## Mn₂Ru intermetallic (space group Pnma, no. 62)
r²SCAN results
formation energy: -0.1 eV/atom

## Ba₂Hg₄CdIn intermetallic (space group R-3m, no. 166)
r²SCAN results
formation energy: -0.5 eV/atom

## Mn₂Se₃ (manganese selenide) (space group Immm, no. 71)
r²SCAN results
formation energy: -0.7 eV/atom

## Rb₃I₂ (rubidium iodide) (space group R-3m, no. 166)
r²SCAN+rVV10 results
formation energy: -1.3 eV/atom